## C2 Sc1 Se2 Y3 [P3m1]
PET-MAD-S 1.6 (machine-learned potential) results
arithmetic mean of the Voigt and Reuss shear moduli: 72.47 GPa
Young's modulus (Voigt–Reuss–Hill average): 173.8 GPa
elastic modulus C11: 185.0 GPa
elastic modulus C12: 46.96 GPa
elastic modulus C13: 47.41 GPa
elastic modulus C33: 214.6 GPa